Li2AlBS4 [I-4] was studied in r²SCAN, where its electron eff. mass (ab plane) equals 0.47 m_e and its electron effective mass along [001] equals 0.40 m_e.
Within r²SCAN, MgGaRhO4 [Imma] is found to have a ΔH_f of -2.0 eV per atom.
Within r²SCAN, Ba2Pt6GaSb [C2/m] is found to have an average partial charge on barium by Bader partitioning of 1.39 e, an average partial charge on platinum by Bader partitioning of -0.66 e, an average partial charge on gallium by Bader partitioning of 0.65 e and an average partial charge on antimony by Bader partitioning of 0.55 e.
Y2Pt3Al4Ge [P-4m2] was studied in r²SCAN, where its main component V_zz of the EFG tensor at Y equals 5.14 ×10²¹ V/m², its electric field gradient asymmetry η at the yttrium nucleus equals 0.51, its main component V_zz of the EFG tensor at Ge equals -11.5 ×10²¹ V/m², its electric field gradient asymmetry η at the germanium nucleus equals 0.00, its absolute value of eQV_zz/h at the germanium nucleus equals 54.6 MHz and its frequency of the uppermost Ge NQR line equals 9.10 MHz.
The 99Ru Mössbauer spectrum of RuSiON5H12F7 [Pc] was studied in r²SCAN+rVV10, where its isomeric shift of ruthenium referred to Ru metal equals -0.12 mm/s, its e²qQ for Ru equals 0.87 mm/s, its main component V_zz of the EFG tensor at Ru equals 11.2 ×10²¹ V/m² and its electric field gradient asymmetry η at the ruthenium nucleus equals 0.09.
Cd3Ga2Cl8 [C2/m] was studied in r²SCAN+rVV10, where its VBM-referenced center of mass of the occupied Cl 3p partial DOS equals -2.60 eV.
K3IF8 [I4/mmm] was studied in r²SCAN shifted to the HSE06 gap, where its refractive index perpendicular to the c axis at 589 nm equals 1.64 and its index of refraction for c-polarized light (589 nm) equals 1.65.
tungsten diarsenide [C2/m] was studied in r²SCAN, where its Im ε_inter at ħω = 0.5 eV equals 41, its Im ε_inter at ħω = 0.75 eV equals 22, its Im ε_inter at ħω = 1 eV equals 21, its Im ε_inter at ħω = 1.25 eV equals 16, its Im ε_inter at ħω = 1.5 eV equals 11 and its Im ε_inter at ħω = 2 eV equals 16.
Ti4V2Ga3 [C2/m] was studied in r²SCAN, where its 4p-projected electron count per Ga site in the occupied bands equals 2.6 and its occupied Ga 4p band center relative to the Fermi level equals -2.70 eV.
Within r²SCAN, Li4Pd3 [I4/mmm] is found to have an average partial charge on lithium by Bader partitioning of 0.84 e and an average partial charge on palladium by Bader partitioning of -1.12 e.
Within r²SCAN, cesium hexafluororhenate(IV) [Fm-3m] is found to have a volume per atom of 21 Å^3/atom.
Within HSE, TlCr3V2S8 [Cm] is found to have a theoretical E_gap of 1.7 eV.
Pt3Se2 [R32] was studied in r²SCAN, where its unscreened Drude plasma frequency ħω_p equals 3.48 eV, its smallest eigenvalue of the unscreened plasma frequency tensor equals 3.30 eV, its lowest-energy plasmon equals 16.04 eV, its −ε′/ε″ (633 nm) equals 0.25, its percentage of solar radiation absorbed by an opaque slab equals 41 % and its visible light transmission (VLT) through a 10 nm film equals 25 %.
Ni6Sn2P [P-62m] was studied in r²SCAN, where its DOS at the Fermi level (SOC included) equals 0.24 per eV per atom.
PdN2F3 [C2/m] was studied in r²SCAN+rVV10, where its B_0 equals 23 GPa.
Within r²SCAN+rVV10, K2CaUS4 [P2/m] is found to have a volume per atom of 26 Å^3/atom.
Rb2RaCd2O4 [C2/m] was studied in r²SCAN, where its mean Bader atomic volume of rubidium equals 28.0 Å3, its mean Bader atomic volume of radium equals 27.5 Å3, its mean Bader atomic volume of cadmium equals 21.6 Å3 and its mean Bader atomic volume of oxygen equals 17.2 Å3.
Within r²SCAN, Sc3MgAg4 [P4/mmm] is found to have a minimum Mg–Ag interatomic distance of 2.91 angstrom and a minimum Sc–Ag interatomic distance of 2.93 angstrom.
Tl2MnCl5 [Cm] was studied in r²SCAN+U+rVV10 shifted to the HSE06 gap, where its theoretical E_onset − E_g equals 0.34 eV, its photon energy at which the direct absorption coefficient reaches 10 μm⁻¹ equals 2.27 eV, its direct contribution to the absorption coefficient at 589 nm equals 0.00 per μm and its maximum theoretical PV efficiency for a 0.5-micrometer-thick absorber (direct absorption only) equals 14.2 %.
Within r²SCAN+rVV10, La3PSe2 [C2/m] is found to have a λ_dip (reflectance) of 660 nm and a reflectance at the dip minimum of 7 %.
LiZr2N3 [Immm] was studied in r²SCAN, where its absolute value of eQV_zz/h at the zirconium nucleus equals 6.82 MHz and its frequency of the uppermost Zr NQR line equals 1.96 MHz.
Within r²SCAN, iron tetraboride [P6_3/mmc] is found to have an average interband contribution to Im(ε) in the 800–2500 nm range of 18.
Within r²SCAN+rVV10 shifted to the HSE06 gap, Na2PbNpBr8 [P2/m] is found to have a theoretical E_onset − E_g of 0.09 eV, a photon energy at which the direct absorption coefficient reaches 10 μm⁻¹ of 4.64 eV, a direct contribution to the absorption coefficient at 589 nm of 0.73 per μm and a maximum theoretical PV efficiency for a 0.5-micrometer-thick absorber (direct absorption only) of 20.0 %.
Within r²SCAN, Mg17Al12 [I-43m] is found to have a plasma energy of 4.30 eV, an RMS Fermi velocity of 6.69 ×10⁵ m/s and a ρ_0 × λ of 19.5 ×10⁻¹⁶ Ω m².